Simulation summary

When Ti3S4Te2 [P-3m1, no. 164] (-1.5% biaxial strain in the (0001) plane) is calculated with r2SCAN+D3(BJ), the unit-cell parameter a is 3.457 Å, the lattice parameter c is 18.40 Å, the D_calc is 4.595 g/cm^3, the avg. NN distance rNN is 2.482 Å, the shortest Ti–X distance (X in the first shell) is 2.376 Å and the largest Ti–ligand distance in the first coordination shell is 2.433 Å.